Computed values

| compound | symmetry | case | method | remark | result |
|---|---|---|---|---|---|
| single Ir adatom at an Mn-substituted B-type step of Ir(111), with every second edge atom replaced by Mn | - | - | PBEsol | the same calculation in r2SCAN+rVV10 missed its lab check on metal adatoms; the adatom is metastable, as it's lower once it enters or rearranges the surface; the added element's arrangement is assumed | E_ad at the lower side of the step edge (isolated-atom reference, negative = stable) -7.250 eV |
| HNEt2 adsorbed on Ru(0001), with a full layer of H in fcc hollows | - | not dissociated, surface concentration 0.99E14 cm-2 | r²SCAN+rVV10 | - | substrate deformation energy E_def,sub 0.11 eV; adsorbate distortion energy 0.12 eV; E_int between the deformed adsorbate and surface -0.87 eV; non-local dispersion part of the adsorption energy -0.47 eV |
| tetragonal P42/nmc ZrO₂ with Ba substituting 6.25% of the cation sites and charge-compensating vacancies on 3.12% of the O sites | - | in-plane cell vectors of the polar phase's (001) plane scaled by -2% biaxial strain, own orientation of lowest energy, one special quasi-random Zr₃₀Ba₂O₆₂ cell | r²SCAN+rVV10 | the tetragonal cell is distorted, and is tetragonal only on average | cell volume normalised by the number of cation sites 34.06 Å3; mean biaxial stress (tension positive) -5.0 GPa |
| (011) Ni₂Si surface | Pnma, No. 62 | outer planes as cut: Ni2/Ni2/Ni2/Ni2 at depths of 0.0/0.9/1.2/2.0 Å, axes: 5.0 × 3.7 × 7.0 Å | rev-vdW-DF2 | not checked against measurements | surface energy per unit area (at mid-range chemical potentials) 3.25 J/m2; surface energy per unit area (Si-poor limit) 2.91 J/m2; surface energy per unit area (Si-rich limit) 3.59 J/m2 |